DFT results

Task: estimate the r2SCAN meta-GGA result for La3Cu9Zn2 (Immm, #71).
Answer: width of hyperbolic range 0.00 eV and mean interband ε2 from 800 to 2500 nm 47

Q: What does HSE06 hybrid DFT give for EuIBr (Pnma, #62)?
A: The theoretical band gap is 3.10 eV.

Q: What does r2SCAN meta-GGA give for ThIrSi3 (I4mm, #107)?
A: The volume is 17.7 Å³ per atom.

Q: What does r²SCAN+rVV10 give for BaDy2Te4 (Pnma, #62)?
A: The electron effective mass is 0.43 electron masses.

Task: estimate the r2SCAN meta-GGA result for Li6HfZr2N6 (P-31m, #162).
Answer: mean Bader basin volume (Li) 2.9 Å³, mean Bader basin volume (Hf) 10.6 Å³, mean Bader basin volume (Zr) 10.7 Å³ and mean Bader basin volume (N) 16.8 Å³

Task: estimate the r²SCAN+rVV10 result for BaMgAs2 (Fmm2, #42).
Answer: volume 27.0 Å³ per atom

Q: What does r2SCAN meta-GGA give for La2NiPt3Ga4 (P-4m2, #115)?
A: The width of hyperbolic range is 0.00 eV and the mean interband ε2 from 800 to 2500 nm is 38.

Task: estimate the r2SCAN meta-GGA result for Hf6Rh5Pd (Immm, #71).
Answer: permittivity at 633 nm (ε1) -6.5 and permittivity at 633 nm (ε2) 9.0

Q: What does r²SCAN+U give for CdMoO2(PO4) (P21/c)?
A: The elastic constant (C44) is 42.1 GPa, the elastic constant (C55) is 60.6 GPa, the elastic constant (C66) is 57.4 GPa, the elastic constant (C15) is 5.5 GPa, the elastic constant (C25) is 0.0 GPa and the elastic constant (C35) is -7.1 GPa.

Q: What does r2SCAN meta-GGA give for La2Pt4Zn3Al (P-4m2)?
A: The width of hyperbolic range is 0.00 eV and the mean interband ε2 from 800 to 2500 nm is 47.

Task: estimate the r²SCAN+rVV10 result for Rb2CoFeSe4 (Fddd, #70).
Answer: magnetisation 0.051 T and spin polarisation at Fermi level 100 %

Task: estimate the r2SCAN meta-GGA result for ZrSiAs (P4/nmm, #129).
Answer: field gradient Vzz (Zr) 2.11 ×10²¹ V/m², field gradient's asymmetry (Zr) 0.00, quadrupole coupling size (Zr) 8.97 MHz, highest NQR line (Zr) 2.69 MHz, field gradient Vzz (Si) -5.41 ×10²¹ V/m² and field gradient's asymmetry (Si) 0.00

Q: What does r²SCAN+rVV10 give for CaLa2ScTe4 (P2/m, #10)?
A: The unscreened plasma energy of free electrons is 3.73 eV, the least unscreened plasma energy over polarisations is 3.48 eV, the lowest plasmon is 14.52 eV, the sunlight absorbed by an opaque piece is 59 %, the daylight through a 10 nm film is 80 % and the width of hyperbolic range is 0.00 eV.

Task: estimate the r2SCAN meta-GGA result for (H3O)BePO4 (Pna2_1, #33).
Answer: energy above hull 12 meV/atom, cohesive energy 4.76 eV/atom and density 2.35 g/cm³

Task: estimate the r2SCAN meta-GGA result for HfZrNiRh (F-43m, #216).
Answer: nearest neighbours (Hf–Rh) 2.80 Å and nearest neighbours (Zr–Ni) 2.80 Å

Q: What does r2SCAN meta-GGA give for YbMgPd (Pnma, #62)?
A: The mean Bader charge (Yb) is 1.27 e, the mean Bader charge (Mg) is 1.36 e and the mean Bader charge (Pd) is -2.63 e.